SrAg2GaGe (Imm2) by HSE06 => electronic DOS in a window of about ±0.2 eV centered on the Fermi energy 0.333 states/eV per atom
CsCuAlF6 (C2), on the lattice of CsAgAlF6 by r²SCAN+rVV10 => total magnetic moment per atom 0.11 μB/atom
Mo3S4SeTe (No. 8), at a pressure of 4 GPa by HISS => calculated E_gap 1.16 eV
Li2LaYSe4 (No. 10) by r2SCAN => V/N 24.7 Å^3/atom
K2MgGeSe4 (No. 121), (110) biaxial strain, ε_∥ = +3.6%, ε_⊥ = 0 by PBEsol => lowest zone-center optical phonon frequency (negative if imaginary) 68.22 1/cm, mean electronic dielectric constant ε_∞ 5.220, mean long-wavelength refractive index 2.285
Bi2O2Se (No. 139), +1.5% [001] uniaxial strain by r2SCAN => calculated smallest direct gap 1.807 eV
Bi4SSeTe4 (No. 8) by mTASK => m_e* 0.20 m_e
Zr2SnPtSe8 (No. 156), ε_biax = +1% in the (0001) plane by r²SCAN+D3(BJ) => lowest zone-center optical phonon frequency (negative if imaginary) 16.60 1/cm
CdI2-type SnSe2 by HSE12 => calculated smallest direct gap 2.105 eV; vs observed: smallest direct gap = 1.62 eV (CdI2 type, single crystal, 300 K, forbidden direct transitions, optical absorption edge)
CsCl-type PdIn, -1.6% [110] uniaxial strain by HSE06 (remark: without LO-TO splitting) => highest Γ-point phonon frequency 147 1/cm
VTaGe4 (No. 2) by r2SCAN => V/N 15.3 Å^3/atom
Au2Ag3 (No. 71) by SevenNet-l3i5 (machine-learned potential) => formation energy per atom -0.05 eV per atom
Hf3B4 (No. 71) by r²SCAN-L => formation energy per atom -0.85 eV per atom
MgAs2O6 (No. 162), -2.4% [11-20] uniaxial strain, lateral dimensions fixed by PBEsol (remark: doubtful: two programs disagree under PBEsol) => strain energy per atom 6.617 meV per atom
BaScLiSSe2 (No. 63), ε_biax = +2% in the (100) plane by r2SCAN => strain energy per atom 6.161 meV per atom, average of the two in-plane principal stresses (tension taken as positive) 2.040 GPa
ordered Al0.25In0.75Te2 (No. 8) by LDA => electronic DOS in a window of about ±0.4 eV centered on the Fermi energy 0.272 states/eV per atom
LaMn2AlGaB (No. 99) by r2SCAN => total magnetic moment per atom 0.78 μB/atom
Hf2TiSSe5 (No. 8), at a pressure of 6 GPa by optB88-vdW => electronic DOS in a window of about ±0.2 eV centered on the Fermi energy 0.161 states/eV per atom
beta-cristobalite SiO2 (No. 122) by PBEsol => lowest zone-center optical phonon frequency (negative if imaginary) 126.1 1/cm
Ta2WVC4 (No. 65) by HSE06 => calculated E_gap 0.00 eV
HfGaAl2 (No. 123) by LDA (remark: doubtful) => average Fermi velocity 7.479 10⁵ m/s
GeBi4Te7 (No. 164) by r²SCAN+rVV10 (remark: without LO-TO splitting) => highest Γ-point phonon frequency 152 1/cm
LaV2Si2C (No. 123) by OFR2 => electronic DOS in a window of about ±0.2 eV centered on the Fermi energy 0.608 states/eV per atom
Sr6Mg3Zn2Cu (No. 65) by LDA (remark: doubtful: it includes the strain energy of another functional's geometry) => energy relative to the composition-weighted average of Sr2MgZn and Sr2MgCu in their P4/mmm forms 2.460 meV per atom
Hf4Cr (No. 87) by PBEsol => V/N 19.3 Å^3/atom
K6O2S (No. 162) by PBEsol (remark: without LO-TO splitting) => highest Γ-point phonon frequency 293 1/cm
Ti3Zn2Ga (No. 65) by HSE06 => calculated E_gap 0.00 eV
ordered MgSi0.5Sn0.5 (No. 139) by SCAN+rVV10 => V/N 20.1 Å^3/atom
SrPdAuSi2 (No. 119), +2.4% [110] uniaxial strain by PBEsol => V/N 18.8 Å^3/atom
CdMg7S5Se3 (No. 156) by PBEsol (remark: without LO-TO splitting) => highest Γ-point phonon frequency 388 1/cm
YRuRh2C (P4/mmm) by r2SCAN => lattice constant a 4.161 Å, c-axis length 4.113 Å, crystallographic density D_x 9.508 g cm⁻³, mean nearest-neighbour distance 2.240 Å
ScHgGaAl (No. 47) by r2SCAN (remark: without LO-TO splitting) => highest Γ-point phonon frequency 284 1/cm